Computed values

At the MACE-MPA-0 (machine-learned potential) level, PdInSb (P4/nmm) shows a single-crystal elastic constant C44 of 18.39 GPa, a νH of 0.378, an isotropic aggregate VP of 3.359 km/s, a transverse acoustic velocity vT in polycrystalline form of 1.487 km/s and a Debye temperature derived from elastic moduli of 174.5 K.